Simulation summary

formula, case, functional, remark, result
amorphous indium gallium oxide with an atomic In:Ga ratio of 2:1, "O atom (bonded to 2 In and 2 Ga at 1.86 to 2.39 Å), defect-free, quenched sample 1", r2SCAN with semicore states, such values missed their lab check; a learned potential made the glass, C_Q (e²qQ/h) of ¹⁷O 3.40 MHz
a-InGaZnO (In:Ga:Zn = 10:1:1), "O atom (neighbours Ga at 1.87 Å (which has 4 O), In at 2.11 Å (4 O), In at 2.15 Å (5 O); 2.5 Å from the defect) at an O vacancy (charge 0; the missing O was bonded to 3 In; nearest metals In at 1.8 Å, In at 2.3 Å, In at 2.3 Å, In at 3.1 Å and In at 3.6 Å)", LAK on r2SCAN geometries, such values missed their lab check; a learned potential made the glass; it may ionize in a larger cell, C_Q (e²qQ/h) of ¹⁷O 3.34 MHz; EFG asymmetry parameter η 0.52